Computed values

* TaRu2Cu in Fm-3m: DFT-PBEsol elastic constant C44 133.9 GPa, Drude plasma energy (mean over directions) 5.444 eV, resistivity times mean free path, ρλ (mean over directions) 6.402 10⁻¹⁶ Ω m², Poisson's ratio (Hill average) 0.359, longitudinal speed of sound in a polycrystal 5.239 km/s, transverse speed of sound in a polycrystal 2.458 km/s
* W2AlInO8 in Cm: PET-OMat-S (machine-learned potential) (remark: doubtful: it relaxed to a cell whose proportions differ from the given one's by over 8%) bulk modulus 197 GPa